Computed values

Formula; Symmetry; Case; Method; Remark; E_surf [J/m2]
Sc6Zr2Ag (10-10); P-62m; 21.8 Å thick; PET-OMat-S (machine-learned potential); -; 1.3
NbW (010); Cmmm; 4.5 Å thick; r2SCAN+rVV10; -; 3.0
ZrPd2Cu; Pmmn; (100) surface, 4.6 Å film; r²SCAN; -; 1.6
Sc3AgIn2 (10-10); P-3m1; 4.3 Å thick; r2SCAN+rVV10; -; 1.4
CdHg3S2Te2 (11-20); R3m; 4.4 Å thick; HSE06; doubtful: it includes the strain energy of another functional's geometry; 0.1
K2Pb2Ge2O7 (10-10); P-3; 15.0 Å thick; HISS; doubtful: it includes the strain energy of another functional's geometry; 0.7
AlGaN2 (11-20); P3m1; 4.7 Å thick; LDA; doubtful: it includes the strain energy of another functional's geometry; 2.4
Ti4In2C (001); I4_1/amd; 19.1 Å thick; PET-OMat-S (machine-learned potential); -; 0.9